Computed values

[HSE06] NbHfAlO₆ (P4₂nm), N substitutional on O (site 1 of 3), with 8.33% nitrogen: lattice constant a = 4.666 Å, lattice constant c = 9.154 Å, mean distance from the doped site to its 3 nearest neighbours = 2.077 Å, change in volume per atom = 0.847 %